| Formula | Case | Functional | Remark | Mo 3d5/2 BE (vs. EF, one-point calibration to experiment) [eV] | Mo 3d5/2 BE shift from the substrate signal [eV] |
|---|---|---|---|---|---|
| bare Mo(110) | surface Mo atom (bonded to 10 Mo, and to C and Mo of the adsorbate; 0.1 Å above the adsorbate-free surface's top heavy atom) beside intact adsorbed Mo(C6H6)2, coverage 0.89 per nm² | RPBE ΔSCF on r2SCAN+rVV10 geometries | its lab check passed, but had no case like this; partly dissociated, with a bond stretched by over 18%; at best metastable, as a reacted form is lower | 227.85 | -0.05 |